First-principles data

According to HSE, platinum incorporated on the zirconium sublattice in m-zirconium(IV) oxide (charge -3, spin 1/2, about C1 symmetry, nucleus: Pt with 4 O at 2.02 to 2.33 Å and 1 Zr at 2.79 Å, part of the defect and with the most spin) (remark: transition-metal guests' couplings missed their lab check; this charge is never the stable one; much of the isotropic part may be the PAW potential's error; the orbital term is left out, and may be large) has an A$_{iso}$(¹⁹⁵Pt) of 1103 MHz.

At the HSE level, Pt on Ga's site in zinc-blende GaP (F-43m) (charge -2, spin 1/2, about Cs symmetry, nucleus: Pt with 4 P at 2.32 to 2.33 Å, part of the defect and with the most spin) (remark: transition-metal guests' couplings missed their lab check; much of the isotropic part may be the PAW potential's error; the orbital term is left out, and may be large) shows an A$_{iso}$(¹⁹⁵Pt) of -215 MHz.